Computed values

HSE predicts that interstitial O near the interface of amorphous Al2O3 on amorphous InGa3Zn2O8 (6.4 Å into the amorphous InGa3Zn2O8 from interface 2, bonded to 1 O at charge +2, bonded to 1 Ga + 2 In + 1 Zn at charge -2) (remark: one site in one model; the defect moves or rebonds away from this site; this method missed its lab check) has an effective correlation energy U_eff at charge state +1 of 0.20 eV, an effective correlation energy U_eff at charge state 0 of 1.09 eV and an effective correlation energy U_eff at charge state -1 of -1.20 eV.
RPBE gives Bi at the fcc Al Σ5 (210)[001] symmetric tilt GB (1 solute atom per 0.89 nm²) (remark: only its sign in r2SCAN was checked against measurements) a Rice-Wang embrittlement energy per solute atom, signed negative for embrittlers and positive for cohesion enhancers, solute not redistributed after cleavage of -1.06 eV.
r²SCAN predicts that Co on Hf's site in monoclinic HfO2 (P21/c) (net spin 4 μB at charge -1 and 3 μB at charge -2) (remark: the host also self-traps holes; such values missed their lab check) has a luminescence band width at 0 K for capture of a hole by the defect with charge -2 of 0.48 eV.
ωB97M-V//ωB97X-D3(BJ) gives the gas-phase dissociation RhMe → Rh + CH3 (remark: not checked against measurements; a ground state's spin is unsure; an atom's spin-orbit lowering may be too small) a bond dissociation energy (BDE) at 0 K of 2.44 eV.
ωB97M-V//r2SCAN+rVV10 predicts that AlMe2Cl adsorbed on GaAs(110), with one OH on each top Ga and one H on each top As (coverage 0.74 per nm², reacted: AlC2H8OCl (with H2O from the surface, on Ga)) (remark: not checked against measurements; counts from the monomer, though the vapour can be largely dimers; the surface is metastable, as it has a lower form; other products may be lower) has a reactive chemisorption energy, gas-phase reference (negative = exothermic) of -2.03 eV.
optB88-vdW//rev-vdW-DF2 gives the reaction Mo(PhEt)* → Mo(cyclo[C(CHCH3)CHCHCHCHCH])* + H* on Mo(111) (PhEt: ethylbenzene) (remark: this method puts whole depositions too far uphill) a reaction energy E_rxn, non-interacting separate adsorbates of -0.24 eV.
r²SCAN predicts that antipolar orthorhombic (Pbca) ZrO2 with Sc on 12.5% of the cation sites and F on 6.25% of the anion sites (stress-free, one quasi-random Zr28Sc4O60F4 cell) (remark: not checked against measurements) has a smallest pseudocubic lattice constant of 5.042 angstrom, an intermediate axis length of the pseudocubic unit cell of 5.107 angstrom and a maximum pseudocubic lattice parameter of 5.261 angstrom.
RPBE//rev-vdW-DF2 predicts that the transformation of surface-bound Ta(NH3)I3 into surface-bound Ta(NH2)(HI)I2 on the nitrogen-terminated (10-11) face of epsilon-TaN (remark: this method puts whole depositions too far uphill) has a reaction energy E_rxn, non-interacting separate adsorbates of 1.28 eV.
ωB97M-V/SMD//B3LYP-D4 with 12 explicit outer waters gives the reaction [Ga(H2O)6]³⁺ + C2H3O3⁻ ⇌ [Ga(C2H3O3)(H2O)4]²⁺ + 2 H2O in aqueous solution (ligand, in any protonation state: glycolate) (remark: this method missed its lab check; the method's mean absolute error on like measurements is 1.8 log units) a log10 K_assoc at T = 25 °C of 7.7 and a standard molar Gibbs energy of reaction at 25 °C of -43.9 kJ/mol.
LAK on r2SCAN geometries gives a Ga atom (bonded to 4 O at 1.81 to 1.88 Å) in a-Ga-Zn-O (cation ratio Ga:Zn = 1:1) (pristine structure from quench run 2) (remark: such values missed their lab check; a learned potential made the glass) a gallium-71 quadrupolar coupling C_Q of 14.7 MHz.
LAK on r2SCAN geometries gives an O atom (neighbours Ga at 1.81 Å (which has 3 O), Zn at 1.94 Å (4 O), Zn at 1.95 Å (4 O); 2.88 Å from the defect) at an O vacancy (charge +1; the missing O was bonded to 2 Ga and 1 Zn; nearest metals Ga at 1.7 Å, Ga at 1.8 Å, Zn at 3.3 Å, Ga at 3.9 Å and In at 3.9 Å) in reduced-density amorphous InGaZnO4 (ρ = 5.24 g cm⁻³) (remark: a learned potential made the glass; this form is never the stable one in HSE06) a site-projected s spin magnetisation (PAW sphere) of 0.005 electrons and a n_p↑ − n_p↓ within the atomic PAW sphere of 0.057 electrons.
rev-vdW-DF2 on r2SCAN+rVV10 geometries predicts that the reaction B-N + H2 → B-H + H-N of one molecule with one B-N bond in a-BN (sp²) (reaction at the bond whose TS lies lowest of those examined) (remark: barely checked against measurements; the glass is a bond-switching model; probably about 0.2 eV too low, to judge by coupled cluster on molecules; the H passes by way of another atom) has an activation energy relative to the molecule's lowest-energy state next to the bond of 0.37 eV.
ωB97M-V//PBE0-D3(BJ) gives the gas-phase reaction As(NCO)3 → As(NCO)2 + NCO (remark: not checked against measurements) a bond-breaking enthalpy at 298 K of 313.8 kJ/mol, a reaction free energy at 298 K and 1 bar of 264 kJ/mol, a reaction free energy at 500 K and 1 bar of 228 kJ/mol and a reaction free energy at 700 K and 1 bar of 193 kJ/mol.
B3LYP-D4/C-PCM predicts that the second intermediate in the aqueous cleavage of the Si-O bond of Si(OH)F2-OSi(OH)3 (a cluster model of SiO2) by F⁻ (3 further explicit waters, etchant at 1 mol/L, associative path; at this point: adduct) has a r(Si–O_leaving) of 1.728 angstrom.
r²SCAN predicts that an O atom (bonded to 4 In; 3.05 Å from the defect) at an O vacancy (charge +2; the missing O was bonded to 2 In and 2 Zn; nearest metals Zn at 2.1 Å, In at 2.3 Å, In at 2.5 Å, Zn at 3.0 Å and Zn at 3.1 Å) in a-In-Zn-O (cation ratio In:Zn = 1:1) (remark: not checked against measurements; a learned potential made the glass; without the cell's charged background, about 0.2 eV higher per unit of positive charge; with the core hole its sign may differ) has an initial-state oxygen 1s core-electron binding energy minus its mean value in the film without defects of 0.31 eV and a ΔE_B(O 1s, initial state) with respect to the same site in the defect-free cell of 0.06 eV.
r2SCAN+rVV10//rev-vdW-DF2 predicts that the sublimation Ti2(C6H15NSi)2(NMe2)4(s) → Ti2(C6H15NSi)2(NMe2)4(g) (C6H15NSi has SMILES CC[Si]([N-2])(CC)CC) (molecular crystal, sp. gr. P21/c, Z(primitive) = 2) (remark: the same calculation in rev-vdW-DF2 missed its lab check on differences between like compounds) has an E_sub (no ZPE or thermal corrections) of 152.8 kJ/mol and a sublimation enthalpy ΔH_sub at 298 K of 151.0 kJ/mol.
GGA-PBEsol predicts that the Σ33(714)[11-2] symmetric tilt GB in bcc W (remark: the same calculation in r2SCAN missed its lab check) has a GBE (grain boundary energy) of 2.798 J/m2.
r2SCAN+rVV10 predicts that HfCp2Cl2 adsorbed on TiN(111), with a full layer of O in the places of the next N, and H on one O in three (molecularly adsorbed at 1.08 per nm²) (remark: not checked against measurements; an idealized termination) has an E_ads (negative for stable adsorption) of -1.08 eV.
r2SCAN+rVV10 gives RuO4 adsorbed on a full inhibitor layer of acetylacetone (enol) (bound by Hacac → C5H7O2* + ½ H2; 2.7 per nm²), less one molecule per cell, on clean Cu(111) (slab cell with a surface area of 1.48 nm²) (remark: not checked against measurements; the inhibitors move aside, over an unknown barrier) an E_ads of the molecule (negative = bound) of -4.04 eV.
HSE06-D3(BJ)//r2SCAN+rVV10 predicts that the reaction OH* + benzotriazole → C6H4N3* + H2O on a-Al2O3 with a surface OH coverage of 7.2 per nm² (slab cell with a surface area of 1.11 nm²) (remark: not checked against measurements; one patch of a glass that a learned potential made; other bonds change too; the slab has a lower form) has a ΔE_rxn (separated reactants → adsorbed products) of -1.12 eV, a reaction energy to the fully separated products, referenced to the separated reactants of -0.42 eV and a desorption energy E_des of the gas-phase product of 0.70 eV.
r²SCAN predicts that a Zn atom (bonded to 4 O at 1.95 to 2.15 Å) in amorphous In-Ga-Zn oxide (In:Ga:Zn = 1:3:2) (defect-free, quenched sample 7) (remark: such values missed their lab check; a learned potential made the glass) has a C_Q(⁶⁷Zn) of 21.5 MHz and an EFG asymmetry parameter η of 0.89.
r2SCAN (VASP) predicts that magnesium on a scandium site at a coherent twin boundary (CTB) on (111) in scandium trialuminide (#221) (mirror twin, relative to the corresponding bulk site) (remark: not checked against measurements) has an E_seg (0.0 Å from the fault midplane, coordinated by 12 Al) of -0.129 eV, an E_seg (2.3 Å from the fault midplane, coordinated by 12 Al) of -0.095 eV and an E_seg (4.7 Å from the fault midplane, coordinated by 12 Al) of 0.014 eV.
r2SCAN+rVV10 gives Mg-Zr co-doped wurtzite Al0.75Sc0.25N with 2.08% Mg and 2.08% Zr on the cation sites (relaxed lattice parameters and positions (zero stress), one Al34Sc12ZrMgN48 SQS, no configurational averaging) an average QTAIM atomic charge of Al of 2.49 e, an average QTAIM atomic charge of Sc of 1.89 e, an average QTAIM atomic charge of Mg of 1.69 e, an average QTAIM atomic charge of Zr of 2.32 e and an average QTAIM atomic charge of N of -2.32 e.
optB88-vdW//rev-vdW-DF2 predicts that HCN on Al/Ir-terminated IrAl(110) (remark: the same calculation in rev-vdW-DF2 missed its lab check on binding energies) has an adsorption Gibbs free energy ΔG_ads(T, p) at T = 200 °C and p = 10 Pa, harmonic approximation of 0.15 eV, an adsorption Gibbs free energy ΔG_ads(T, p) at T = 300 °C and p = 10 Pa, harmonic approximation of 0.40 eV and an adsorption Gibbs free energy ΔG_ads(T, p) at T = 400 °C and p = 10 Pa, harmonic approximation of 0.65 eV.